Relaxed structures from a DFT study of interstitial Ru at the perfect screw dislocation in Si (Fd-3m)

They can include metastable forms and reference structures, such as a clean host or a free molecule. Learned potentials proposed many of the starting structures, and made any amorphous part.

The defect in the dipole's cell (RuSi576, charge +2), relaxed in r2SCAN:
577
Lattice="20.3435 -18.8596 1.9249 19.8426 18.8596 -1.9245 0 0 15.3992" pbc="T T T"
Si 28.893 9.824 -0.97
Si 13.282 8.962 -0.687
Si 26.653 9.098 -0.748
Si 24.433 5.948 -0.551
Si 13.275 6.606 -0.621
Si 15.5 9.771 -0.554
Si 24.408 13.012 -0.585
Si 17.761 5.876 -0.462
Si 19.979 6.682 -0.455
Si 19.97 9.04 -0.5
Si 22.192 9.843 -0.544
Si 15.5 12.13 -0.524
Si 22.187 12.204 -0.492
Si 17.718 12.932 -0.451
Si 17.79 3.521 -0.316
Si 17.697 15.288 -0.32
Si 19.908 16.103 -0.3
Si 19.85 18.456 -0.051
Si 15.734 0.364 -0.02
Si 22.332 0.427 -0.039
Si 39.06 0.384 0.003
Si 13.569 -0.451 0.053
Si 5.595 0.44 0.077
Si 24.651 -3.496 0.418
Si 13.503 -2.809 0.365
Si 5.485 2.785 0.36
Si 34.521 3.471 0.369
Si 32.295 2.655 0.473
Si 11.316 -3.697 0.644
Si 26.872 -2.696 0.597
Si 7.715 3.507 0.611
Si 11.306 -6.016 0.715
Si 7.708 5.882 0.71
Si 30.054 6.695 0.82
Si 29.141 -9.037 0.932
Si 29.14 -6.671 0.859
Si 30.029 9.054 0.909
Si 9.053 -6.676 1.035
Si 9.924 9.011 0.98
Si 27.787 6.102 1.144
Si 9.923 6.647 1.058
Si 31.354 -5.899 1.187
Si 27.774 3.808 1.168
Si 12.158 9.758 1.194
Si 25.54 9.855 1.228
Si 31.343 -3.518 1.283
Si 14.407 5.84 1.346
Si 25.541 12.221 1.292
Si 6.761 -2.663 1.372
Ru 27.671 1.495 1.362
Si 12.201 2.676 1.353
Si 16.628 6.642 1.438
Si 23.321 6.701 1.396
Si 16.623 9 1.385
Si 23.315 9.064 1.364
Si 18.842 9.804 1.425
Si 14.375 12.912 1.389
Si 4.543 -3.483 1.493
Si 33.576 -2.803 1.524
Si 25.557 2.838 1.496
Si 14.422 3.482 1.496
Si 21.1 5.903 1.476
Si 18.836 12.161 1.467
Si 21.053 12.967 1.455
Si 10.284 -0.549 1.606
Si 18.917 2.736 1.64
Si 21.13 3.544 1.613
Si 21.027 15.322 1.596
Si 33.46 -0.458 1.793
Si 23.442 -0.352 1.933
Si 2.195 0.415 1.901
Si 12.402 0.353 1.888
Si 18.991 0.385 1.914
Si 35.689 0.358 1.898
Si 16.783 -0.43 1.961
Si 6.677 -0.338 2.025
Si 25.683 0.347 2.013
Si 19.155 -16.123 2.175
Si 21.366 -15.309 2.2
Si 21.297 -3.527 2.227
Si 16.833 -2.783 2.195
Si 35.645 2.702 2.25
Si 21.345 -12.952 2.335
Si 19.092 -6.694 2.346
Si 14.619 -3.584 2.294
Si 23.518 -2.718 2.29
Si 4.359 3.571 2.285
Si 16.88 -12.219 2.368
Si 23.564 -12.152 2.414
Si 16.874 -9.858 2.423
Si 23.563 -9.793 2.45
Si 19.097 -9.055 2.387
Si 14.634 -5.939 2.423
Si 21.314 -5.89 2.363
Si 14.655 -13.023 2.451
Si 25.787 -6.632 2.533
Si 10.152 -2.772 2.512
Si 31.15 3.479 2.522
Si 12.423 -9.079 2.615
Si 25.783 -8.989 2.591
Si 12.417 -6.731 2.627
Si 28.023 -5.868 2.73
Si 28.026 -3.495 2.65
Si 8.812 2.867 2.657
Si 31.15 5.848 2.681
Si 8.71 0.561 2.933
Si 28.891 9.832 2.891
Si 7.931 -5.865 3.027
Si 11.057 5.845 3.048
Si 32.504 -6.749 3.107
Si 28.91 2.875 3.08
Si 26.655 6.719 3.15
Si 26.658 9.081 3.131
Si 7.943 -3.495 3.15
Si 30.235 -2.766 3.235
Si 11.059 3.479 3.188
Si 13.281 6.628 3.231
Si 13.277 8.99 3.163
Si 28.596 0.532 3.275
Si 24.44 5.908 3.311
Si 19.966 9.032 3.347
Si 15.5 9.777 3.295
Si 22.187 9.836 3.302
Si 15.496 12.135 3.323
Si 24.404 13.001 3.254
Si 34.706 -3.59 3.442
Si 24.459 3.535 3.45
Si 17.753 5.867 3.385
Si 19.972 6.673 3.391
Si 22.184 12.196 3.353
Si 17.714 12.938 3.398
Si 36.919 -2.786 3.543
Si 3.392 -2.718 3.473
Si 15.562 2.696 3.476
Si 17.778 3.51 3.527
Si 17.693 15.295 3.529
Si 22.238 2.761 3.563
Si 19.904 16.106 3.553
Si 3.243 -0.377 3.815
Si 36.869 -0.432 3.771
Si 15.605 0.354 3.836
Si 22.315 0.409 3.836
Si 32.481 0.367 3.841
Si 39.077 0.383 3.825
Si 19.835 18.457 3.817
Si 13.379 -0.459 3.934
Si 20.115 -0.406 3.858
Si 5.406 0.436 3.894
Si 26.666 -0.522 4.034
Si 22.492 -16.094 4.1
Si 18.022 -15.349 4.13
Si 17.951 -3.569 4.134
Si 20.164 -2.759 4.119
Si 13.488 -2.803 4.213
Si 30.39 -0.562 4.225
Si 5.472 2.794 4.211
Si 34.512 3.487 4.236
Si 18 -12.992 4.274
Si 24.685 -12.933 4.341
Si 20.22 -12.189 4.269
Si 20.212 -9.831 4.314
Si 15.753 -6.725 4.335
Si 22.423 -6.679 4.314
Si 17.972 -5.926 4.265
Si 24.618 -3.537 4.287
Si 13.539 -12.242 4.424
Si 15.756 -9.084 4.365
Si 22.433 -9.036 4.362
Si 24.642 -5.891 4.421
Si 32.286 2.688 4.37
Si 26.908 -12.154 4.515
Si 13.536 -9.887 4.496
Si 26.909 -9.799 4.531
Si 11.255 -3.524 4.459
Si 26.849 -2.813 4.508
Si 7.657 3.681 4.498
Si 11.264 -5.899 4.553
Si 7.668 6 4.576
Si 29.146 -6.696 4.714
Si 30.012 6.646 4.674
Si 29.139 -9.054 4.779
Si 9.929 9.016 4.833
Si 30.014 9.012 4.755
Si 9.047 -6.663 4.895
Si 9.921 6.659 4.903
Si 31.398 -6.027 5.021
Si 27.791 5.885 5.025
Si 31.41 -3.704 5.095
Si 27.783 3.506 5.111
Si 12.16 9.763 5.067
Si 25.525 9.875 5.075
Si 25.526 12.231 5.143
Si 6.769 -2.695 5.192
Si 12.211 2.646 5.23
Si 14.405 5.828 5.193
Si 23.312 6.699 5.24
Si 16.623 8.998 5.232
Si 23.31 9.062 5.208
Si 14.383 12.909 5.246
Si 4.548 -3.5 5.33
Si 14.429 3.466 5.349
Si 21.092 5.904 5.324
Si 16.626 6.638 5.288
Si 18.843 9.803 5.271
Si 18.839 12.162 5.311
Si 21.058 12.971 5.3
Si 33.594 -2.808 5.372
Si 25.565 2.751 5.388
Si 21.037 15.329 5.441
Si 8.689 0.531 5.453
Si 18.9 2.733 5.486
Si 21.11 3.547 5.464
Si 6.57 -0.371 5.729
Si 33.659 -0.446 5.67
Si 18.975 0.381 5.735
Si 16.782 -0.436 5.761
Si 23.38 -0.396 5.822
Si 2.196 0.414 5.796
Si 25.565 0.417 5.822
Si 35.827 0.361 5.755
Si 12.297 0.322 5.88
Si 19.159 -16.127 6.018
Si 21.371 -15.318 6.044
Si 16.822 -2.787 6.035
Si 14.611 -3.595 6.139
Si 21.274 -3.544 6.083
Si 23.486 -2.74 6.149
Si 35.671 2.701 6.093
Si 4.356 3.57 6.141
Si 21.348 -12.962 6.183
Si 16.879 -12.215 6.222
Si 19.093 -9.058 6.24
Si 19.084 -6.701 6.202
Si 21.302 -5.9 6.217
Si 14.657 -13.016 6.316
Si 23.567 -12.165 6.264
Si 16.872 -9.858 6.277
Si 23.559 -9.809 6.3
Si 14.627 -5.95 6.264
Si 12.403 -9.092 6.439
Si 25.786 -9.035 6.438
Si 12.403 -6.733 6.429
Si 25.78 -6.677 6.383
Si 8.821 2.753 6.366
Si 31.115 3.478 6.415
Si 28.024 -3.582 6.498
Si 10.161 -2.882 6.503
Si 31.131 5.849 6.54
Si 28.015 -5.93 6.595
Si 30.378 -0.619 6.717
Si 28.885 9.818 6.732
Si 10.264 -0.577 6.782
Si 7.913 -5.86 6.885
Si 11.04 5.839 6.892
Si 26.642 6.731 6.944
Si 32.509 -6.745 6.999
Si 7.912 -3.494 7.028
Si 30.267 -2.926 6.959
Si 28.906 2.75 7.046
Si 11.028 3.473 7.011
Si 13.285 8.957 7.01
Si 26.65 9.082 6.953
Si 13.277 6.603 7.077
Si 15.502 9.768 7.145
Si 22.189 9.842 7.149
Si 24.405 13.017 7.11
Si 17.758 5.875 7.236
Si 24.43 5.927 7.158
Si 19.974 6.683 7.242
Si 19.968 9.04 7.197
Si 15.503 12.127 7.174
Si 22.185 12.204 7.203
Si 17.72 12.931 7.247
Si 34.713 -3.595 7.291
Si 3.41 -2.717 7.314
Si 15.575 2.704 7.336
Si 24.438 3.568 7.297
Si 36.923 -2.787 7.4
Si 22.226 2.762 7.406
Si 17.783 3.52 7.381
Si 17.701 15.286 7.377
Si 19.91 16.104 7.398
Si 32.411 0.317 7.561
Si 19.853 18.456 7.646
Si 13.567 -0.453 7.749
Si 3.37 -0.374 7.673
Si 20.045 -0.409 7.713
Si 36.889 -0.436 7.66
Si 15.732 0.362 7.674
Si 22.236 0.41 7.683
Si 39.072 0.386 7.694
Si 26.654 -0.39 7.78
Si 5.595 0.44 7.776
Si 22.487 -16.092 7.958
Si 18.038 -15.341 7.975
Si 17.933 -3.569 7.984
Si 20.142 -2.76 7.97
Si 28.776 0.529 7.983
Si 18.01 -12.987 8.121
Si 20.228 -12.183 8.115
Si 17.958 -5.926 8.116
Si 24.636 -3.519 8.125
Si 13.5 -2.811 8.063
Si 5.484 2.784 8.059
Si 34.525 3.469 8.074
Si 24.687 -12.935 8.201
Si 20.219 -9.827 8.163
Si 15.747 -9.085 8.216
Si 22.439 -9.028 8.209
Si 15.739 -6.727 8.188
Si 22.432 -6.671 8.163
Si 32.306 2.646 8.189
Si 13.521 -12.232 8.278
Si 13.519 -9.867 8.344
Si 24.655 -5.877 8.265
Si 11.315 -3.701 8.342
Si 26.858 -2.718 8.289
Si 7.716 3.505 8.312
Si 26.902 -12.14 8.414
Si 26.907 -9.792 8.411
Si 11.303 -6.02 8.415
Si 7.708 5.878 8.412
Si 30.011 6.675 8.527
Si 29.146 -9.063 8.641
Si 29.154 -6.708 8.574
Si 30.018 9.034 8.607
Si 9.051 -6.682 8.735
Si 9.928 8.999 8.688
Si 27.759 6.008 8.848
Si 9.925 6.639 8.762
Si 31.374 -5.945 8.887
Si 27.748 3.685 8.91
Si 12.164 9.741 8.898
Si 25.534 9.869 8.916
Si 31.381 -3.582 8.97
Si 14.408 5.842 9.048
Si 25.538 12.23 8.985
Si 6.761 -2.662 9.071
Si 12.202 2.677 9.055
Si 16.629 6.643 9.138
Si 23.311 6.713 9.089
Si 16.623 9 9.086
Si 23.311 9.072 9.058
Si 18.842 9.805 9.124
Si 14.383 12.904 9.091
Si 4.541 -3.48 9.19
Si 33.597 -2.813 9.221
Si 25.566 2.793 9.222
Si 14.422 3.484 9.198
Si 21.094 5.908 9.174
Si 18.835 12.162 9.167
Si 21.052 12.967 9.152
Si 10.287 -0.549 9.304
Si 18.905 2.736 9.34
Si 21.114 3.551 9.315
Si 21.026 15.322 9.296
Si 33.527 -0.463 9.476
Si 23.331 -0.385 9.64
Si 2.198 0.416 9.599
Si 12.406 0.354 9.587
Si 18.958 0.386 9.624
Si 25.497 0.437 9.597
Si 35.736 0.358 9.588
Si 16.761 -0.433 9.666
Si 6.676 -0.338 9.724
Si 19.161 -16.122 9.87
Si 21.369 -15.307 9.897
Si 21.274 -3.543 9.925
Si 16.824 -2.786 9.897
Si 35.668 2.703 9.943
Si 21.347 -12.952 10.034
Si 19.085 -6.702 10.047
Si 14.613 -3.589 9.995
Si 23.483 -2.728 9.981
Si 4.359 3.573 9.985
Si 16.88 -12.221 10.069
Si 23.565 -12.151 10.113
Si 16.872 -9.862 10.124
Si 23.564 -9.793 10.15
Si 19.094 -9.059 10.087
Si 14.627 -5.944 10.123
Si 21.303 -5.898 10.063
Si 14.657 -13.026 10.153
Si 25.791 -6.637 10.231
Si 10.153 -2.771 10.21
Si 31.159 3.491 10.225
Si 12.411 -9.088 10.315
Si 25.784 -8.992 10.291
Si 12.412 -6.74 10.327
Si 28.041 -3.506 10.317
Si 28.027 -5.876 10.425
Si 8.812 2.866 10.359
Si 31.154 5.857 10.373
Si 28.807 0.565 10.503
Si 8.71 0.561 10.632
Si 28.89 9.839 10.584
Si 7.931 -5.861 10.724
Si 28.911 2.878 10.744
Si 32.518 -6.772 10.811
Si 7.944 -3.493 10.848
Si 11.059 5.843 10.753
Si 26.643 6.756 10.811
Si 26.652 9.104 10.816
Si 30.272 -2.821 10.89
Si 11.059 3.478 10.891
Si 13.282 6.628 10.936
Si 13.278 8.989 10.872
Si 24.431 5.945 11.008
Si 19.966 9.037 11.047
Si 15.503 9.777 10.998
Si 22.186 9.843 10.998
Si 15.497 12.133 11.029
Si 24.404 13.004 10.952
Si 34.716 -3.599 11.142
Si 24.443 3.589 11.135
Si 17.753 5.87 11.086
Si 19.97 6.68 11.091
Si 22.183 12.201 11.052
Si 17.715 12.938 11.101
Si 36.927 -2.79 11.244
Si 3.391 -2.717 11.173
Si 15.563 2.698 11.18
Si 17.778 3.513 11.232
Si 17.692 15.295 11.235
Si 22.236 2.773 11.256
Si 19.903 16.105 11.256
Si 3.24 -0.376 11.517
Si 36.888 -0.436 11.471
Si 26.781 -0.332 11.452
Si 15.602 0.357 11.546
Si 22.269 0.422 11.538
Si 32.558 0.368 11.497
Si 39.089 0.383 11.526
Si 19.833 18.457 11.525
Si 13.378 -0.457 11.638
Si 20.087 -0.402 11.566
Si 5.405 0.436 11.595
Si 30.462 -0.588 11.69
Si 22.494 -16.093 11.799
Si 18.038 -15.344 11.827
Si 17.949 -3.568 11.835
Si 20.159 -2.754 11.819
Si 13.489 -2.801 11.914
Si 5.471 2.795 11.911
Si 34.539 3.493 11.926
Si 18.01 -12.986 11.972
Si 24.686 -12.932 12.041
Si 20.228 -12.18 11.968
Si 20.221 -9.821 12.013
Si 15.753 -6.724 12.035
Si 22.44 -6.657 12.011
Si 17.971 -5.924 11.965
Si 24.643 -3.487 11.961
Si 32.324 2.687 12.043
Si 13.541 -12.237 12.122
Si 15.757 -9.081 12.064
Si 22.443 -9.018 12.06
Si 24.663 -5.852 12.112
Si 26.861 -2.662 12.096
Si 26.908 -12.153 12.215
Si 13.538 -9.884 12.193
Si 26.909 -9.798 12.232
Si 11.256 -3.522 12.158
Si 7.656 3.683 12.198
Si 11.264 -5.895 12.25
Si 7.669 6.002 12.276
Si 29.147 -6.692 12.411
Si 30.022 6.67 12.36
Si 30.021 9.031 12.447
Si 29.138 -9.051 12.48
Si 9.928 9.023 12.534
Si 9.048 -6.659 12.592
Si 9.92 6.664 12.604
Si 31.404 -6.043 12.717
Si 27.779 3.602 12.73
Si 27.787 5.952 12.677
Si 31.415 -3.727 12.782
Si 12.157 9.772 12.774
Si 25.525 9.883 12.769
Si 25.527 12.237 12.843
Si 6.771 -2.694 12.891
Si 12.212 2.646 12.932
Si 14.407 5.829 12.897
Si 23.31 6.723 12.937
Si 16.624 8.999 12.936
Si 23.308 9.079 12.909
Si 14.378 12.912 12.949
Si 4.549 -3.498 13.03
Si 25.579 2.805 13.05
Si 21.095 5.913 13.023
Si 16.628 6.639 12.99
Si 18.845 9.804 12.974
Si 18.84 12.163 13.015
Si 21.06 12.97 13.003
Si 33.594 -2.817 13.068
Si 14.431 3.467 13.052
Si 21.038 15.328 13.143
Si 8.689 0.532 13.153
Si 18.91 2.738 13.189
Si 21.12 3.558 13.161
Si 33.679 -0.451 13.357
Si 6.57 -0.371 13.429
Si 25.652 0.458 13.364
Si 16.789 -0.431 13.471
Si 23.444 -0.367 13.456
Si 2.195 0.414 13.501
Si 18.983 0.387 13.452
Si 35.843 0.361 13.453
Si 12.297 0.323 13.584
Si 19.166 -16.125 13.718
Si 21.376 -15.315 13.745
Si 16.828 -2.782 13.738
Si 14.616 -3.588 13.84
Si 21.295 -3.526 13.776
Si 23.51 -2.711 13.831
Si 35.677 2.702 13.79
Si 4.356 3.572 13.841
Si 21.353 -12.957 13.883
Si 16.889 -12.207 13.92
Si 19.101 -9.048 13.938
Si 19.095 -6.69 13.899
Si 21.315 -5.885 13.913
Si 14.669 -13.009 14.009
Si 23.571 -12.157 13.963
Si 16.88 -9.849 13.975
Si 23.565 -9.798 13.998
Si 14.632 -5.943 13.963
Si 12.41 -9.079 14.135
Si 25.791 -9.017 14.135
Si 12.408 -6.723 14.128
Si 25.787 -6.653 14.074
Si 27.998 -3.499 14.141
Si 30.491 -0.65 14.139
Si 8.82 2.753 14.065
Si 31.155 3.501 14.073
Si 10.162 -2.88 14.203
Si 31.149 5.869 14.22
Si 28.01 -5.871 14.267
Si 10.263 -0.576 14.484
Si 7.915 -5.857 14.583
Si 30.252 -2.912 14.619
Si 28.917 2.861 14.606
Si 11.04 5.842 14.591
Si 26.645 6.748 14.621
Si 32.501 -6.732 14.709
Si 7.914 -3.492 14.728
Si 11.027 3.475 14.71
Si 34.703 -3.592 14.997
Si 3.411 -2.719 15.015
Si 28.806 0.548 15.031
Si 15.58 2.705 15.036
Si 24.463 3.594 14.968
Si 36.914 -2.785 15.105
Si 22.251 2.777 15.098
Si 32.407 0.333 15.231
Si 26.686 -0.387 15.35
Si 3.371 -0.375 15.376
Si 20.114 -0.394 15.409
Si 36.87 -0.435 15.375
Si 22.487 -16.092 15.66
Si 18.043 -15.338 15.676
Si 17.952 -3.557 15.683
Si 20.168 -2.748 15.668
Si 18.013 -12.983 15.82
Si 20.231 -12.179 15.815
Si 17.97 -5.916 15.814
Si 24.688 -12.931 15.9
Si 20.223 -9.821 15.861
Si 15.756 -9.074 15.914
Si 22.444 -9.02 15.908
Si 15.749 -6.716 15.886
Si 22.441 -6.659 15.86
Si 13.537 -12.216 15.97
Si 13.528 -9.853 16.039
Si 24.663 -5.86 15.96
Si 26.903 -12.132 16.112
Si 26.907 -9.781 16.107
